First-principles data

cubic Laves phase NaAu2, crystal structure from r2SCAN by PBEsol + Boltzmann transport with a constant mean free path (remark: not checked against measurements) -> orbital contribution to the transverse MR ratio (3-axis avg., B·λ = 100 T·nm) 1.2 %, orbital contribution to the transverse MR ratio (3-axis avg., B·λ = 1000 T·nm) 43 %, orbital Δρ_∥/ρ_0 averaged over three axes at Bℓ = 100 T·nm 0.52 %, orbital Δρ_∥/ρ_0 averaged over three axes at Bℓ = 1000 T·nm 26 %
L21 ScAg2In, crystal structure from r2SCAN by PBEsol + Boltzmann transport with a constant mean free path (remark: not checked against measurements) -> orbital contribution to the transverse MR ratio (3-axis avg., B·λ = 100 T·nm) 1.3 %, orbital contribution to the transverse MR ratio (3-axis avg., B·λ = 1000 T·nm) 48 %, orbital Δρ_∥/ρ_0 averaged over three axes at Bℓ = 100 T·nm 0.73 %, orbital Δρ_∥/ρ_0 averaged over three axes at Bℓ = 1000 T·nm 12 %